Calculations on tetragonal Ba2Nb5O9 in No. 123 (r2SCAN-optimized geometry) with HSE06 + Boltzmann transport with a constant mean free path (remark: not checked against measurements) yield an orbital contribution to the transverse MR ratio (3-axis avg., B·λ = 100 T·nm) of 0.65 %, an orbital contribution to the transverse MR ratio (3-axis avg., B·λ = 1000 T·nm) of 52 %, a longitudinal Lorentz-force magnetoresistance Δρ/ρ_0 (three-axis mean, B × mean free path = 100 T nm) of 0.003 % and a longitudinal Lorentz-force magnetoresistance Δρ/ρ_0 (three-axis mean, B × mean free path = 1000 T nm) of 0.082 %.
With scalar-relativistic CCSD(T), we obtain for an isolated pair of neutral Ag and Hg atoms (lowest electronic state found, relative to the separate atoms) (remark: not checked against measurements; less sure, as one determinant describes the pair poorly) an interaction energy at a separation of 1 Å of 313.1 eV.
With HSE06 hybrid DFT, we obtain for a Sb substitutional on Sc (SbSc) in monoclinic ordered Sc0.125Al0.875N in No. 8 (atomically ordered alloy) a Sb–N nearest-neighbour bond length for charge +2 of 1.96 angstrom, an antimony displacement from the lattice site in the +2 charge state of 0.04 angstrom, a Sb–N nearest-neighbour bond length for charge 0 of 2.05 angstrom, an antimony displacement from the lattice site in the 0 charge state of 0.10 angstrom, a Sb–N nearest-neighbour bond length for charge -1 of 2.08 angstrom and an antimony displacement from the lattice site in the -1 charge state of 0.26 angstrom.
Calculations on gaseous MoCp2(OMe)2⁻ (quartet, rearranged, anion of: bis(cyclopentadienyl)dimethoxomolybdenum) with PBE0-D3(BJ)//ωB97X-D3(BJ) (remark: a ground state's spin is unsure) yield an electronic energy of the doublet relative to the quartet of 0.16 eV.
With r2SCAN ΔSCF, we obtain for interstitial B in diamond cubic Si in Fd-3m (charge +1, atom: B with 5 Si at 2.02 to 2.25 Å, part of the defect) (remark: such values missed their lab check, which had only other elements; one k-point can split like atoms by about 0.3 eV) a B 1s core-level binding energy shift relative to substitutional B on the Si site in charge state -1 of 1.74 eV, an initial-state term of ΔE_B(B 1s) (reference: B on the Si site, defect charge -1) of 1.88 eV and a final-state contribution to the B 1s core-level shift relative to B on the Si site in charge state -1 of -0.14 eV.
Calculations on Mn on Si's site in 4H-SiC in P63mc (in its lowest form at each charge) with HSE06 hybrid DFT (remark: a doubtful electronic state; its two charges lie on unlike sites or axes; it may have changed its form; not checked against measurements) yield a Fermi level above E_V at which the stable charge state changes between 0 and -1, at -1% strain under uniaxial stress along [100] of 1.583 eV.
Calculations on the surface reaction Al(acac)(ads) → Al(ads) + acac(ads) on Rh(111) (acac: acetylacetonate) with r2SCAN+rVV10//rev-vdW-DF2 (remark: this method puts whole depositions too far uphill; the slab's lower magnetic state isn't used) yield a reaction energy with each species adsorbed separately of 1.13 eV.
With harmonic transition-state theory on rev-vdW-DF2, we obtain for the splitting of surface-bound MoF into adsorbed molybdenum and fluorine atoms on Si-terminated Mo5Si3(110) (remark: this method missed its lab check on barriers) a log10(k_f/s⁻¹) at 200 °C of -2.7, a log10(k_f/s⁻¹) at 300 °C of -0.1, a log10(k_f/s⁻¹) at 400 °C of 1.8 and a log10 of the backward rate constant in site⁻¹ s⁻¹ at 300 °C and unit coverages of 7.6.
With harmonic transition-state theory on r2SCAN+rVV10//rev-vdW-DF2, we obtain for the fragmentation of surface-bound SiI3N(C(CH3)(NCH3))(CH3) into SiI3 and N,N'-dimethylacetamidinate (Me-amd) adsorbates on IrSi(011) with silicon termination (lattice constants b < a < c) (Me-amd: N,N'-dimethylacetamidinate) (remark: the same calculation in rev-vdW-DF2 missed its lab check on barriers; the path may rise further; a lower path, on which other bonds change too, may exist; only an estimate, as no saddle converged; further bonds break past the saddle) a log10 of the backward rate constant in site⁻¹ s⁻¹ at 300 °C and unit coverages of -12.3 and a log10 γ at 300 °C, γ = reaction probability per gas-surface collision of 0.0.
With HISS, we obtain for a Zn substitutional on Si (ZnSi) in alpha-quartz SiO2 in No. 154 (net magnetization 2 μB (q = +2), 1 μB (q = +1)) (remark: it has rearranged away from the named sites; the same atoms are lower as another defect; the spin is unsure) an offset ΔQ of the potential energy curve minima for charge states +2 and +1 of 4.83 amu^½ Å and a maximum displacement of any atom between the q = +2 and q = +1 geometries of 0.42 angstrom.
With LAK on r2SCAN geometries, we obtain for an O atom (bonded to 1 In, 1 Ga and 2 Zn; 3.49 Å from the defect) at interstitial H (charge -1; as H on metal; nearest metals Zn at 1.7 Å, In at 2.3 Å, In at 2.4 Å, In at 2.5 Å and In at 3.0 Å) in amorphous In-Ga-Zn-O (In:Ga:Zn = 4:1:1) (remark: such values missed their lab check; a learned potential made the glass; usually not the lowest form at this charge; includes a lasting rearrangement of the glass) a NQCC C_Q for ¹⁷O of 1.50 MHz.
Calculations on the 8-formula-unit anatase TiO2 cell containing 2 Sc_Ti and 1 oxygen vacancy (V_O) (minimum-energy configuration among those examined, at zero applied stress) with DFT-LDA (remark: the same calculation in r2SCAN+rVV10 missed its lab check; the anatase cell is probably only metastable; the anatase cell is partly reconstructed; these methods wrongly put other TiO2 phases below rutile) yield a ΔE_tot w.r.t. the rutile-type phase of -34.5 meV per formula unit.